First-principles data

- CuP4N7 (Pmn21): r²SCAN nearest neighbours (P–N) 1.56 Å, nearest neighbours (Cu–N) 1.96 Å
- tetragonal ScCr2B2 (#139): r²SCAN volume 10.6 Å³/atom
- tetragonal MgBeSn2P4 (#82): r²SCAN electrons per atom (filled shells, Sn 5s) 1.3, band centre from the valence band top (filled shells, Sn 5s) -7.95 eV, electrons per atom (filled shells, Sn 5p) 2.2, electrons per atom (filled shells, P 3p) 3.9, band centre from the valence band top (filled shells, P 3p) -2.47 eV
- hexagonal MoCoP2 (#194): r²SCAN electrons per atom (filled shells, Mo 4d) 5.5, band centre from the Fermi level (filled shells, Mo 4d) -3.31 eV, electrons per atom (filled shells, Co 3d) 8.0, band centre from the Fermi level (filled shells, Co 3d) -2.32 eV, electrons per atom (filled shells, P 3p) 3.5, band centre from the Fermi level (filled shells, P 3p) -4.87 eV